Simulation summary

When Ir_Ga in zinc-blende gallium arsenide (charge 0, spin 1, about Cs symmetry, nucleus: As with 1 Ir at 2.40 Å and 3 Ga at 2.45 to 2.49 Å, 2.4 Å from the atom with the most spin, mean of 2 alike) is calculated with r2SCAN on HSE06 geometries (remark: the ground state is unsure), the ⁷⁵As NQCC is 25.3 MHz and the N↑ − N↓ in the atom's Voronoi cell is 0.127 electrons.